Simulation summary

Formula, Symmetry, Functional, Remark, E_form [eV atom⁻¹]
YSc4InN6, "P3m1, no. 156", LDA, doubtful: it includes the strain energy of another functional's geometry, -1.92
K2HgSiSSe3, "Cm, no. 8", HSE06, -, -0.84
PbSc2SnO6, "R3, no. 146", MACE-MPA-0 (machine-learned potential), -, -2.56
V2TiSiC4, P3m1, HSE06, -, -0.07
Rb2KTeH, P4/mmm, r2SCAN, -, -0.85
Mo2Co2PtNi, "P4/mmm, no. 123", RPA@PBEsol, doubtful: it includes the strain energy of another functional's geometry, 0.14
CuInSb, "P3m1, no. 156", WC, doubtful: it includes the strain energy of another functional's geometry, 0.10
Al4NP2Bi, P-4m2, BEEF-vdW, -, -0.33
ScSbS3, "R3c, no. 161", PET-OMat-S (machine-learned potential), -, -1.04
HfNi2As2, "P-3m1, no. 164", PBEsol, -, -0.60
CaPtO3, "Cmcm, no. 63", r2SCAN, -, -1.79
Mg4LaAg, "P4/mmm, no. 123", r2SCAN+rVV10, -, -0.11